Calculated properties

We ran G₀W₀@r2SCAN on Li$_3$TiS$_3$Br [#25] and found that its lowest direct QP gap from one-shot GW starting from r2SCAN is 2.32 eV and its energy of the minimum direct gap above E$_g$ in r²SCAN-based G₀W₀ is 0.03 eV. When CdInAsS [#160] is calculated with G₀W₀@r2SCAN, the lowest direct QP gap from one-shot GW starting from r2SCAN is 1.04 eV and the energy of the minimum direct gap above E$_g$ in r²SCAN-based G₀W₀ is 0.00 eV. We ran G₀W₀@r2SCAN on RbSeO2F [Ama2] and found that its lowest direct QP gap from one-shot GW starting from r2SCAN is 7.00 eV and its energy of the minimum direct gap above E$_g$ in r²SCAN-based G₀W₀ is 0.03 eV. When Na$_2$Ca$_2$NCl$_3$ [#166] is calculated with G₀W₀@r2SCAN, the lowest direct QP gap from one-shot GW starting from r2SCAN is 4.12 eV and the energy of the minimum direct gap above E$_g$ in r²SCAN-based G₀W₀ is 0.06 eV.